WC run on tetragonal Ca3SbBr2Cl in P4/mmm (remark: doubtful: it includes the strain energy of another functional's geometry) finished: ΔE_mix vs. Pm-3m Ca3SbBr3 and Pm-3m Ca3SbCl3 = 3.645 meV/atom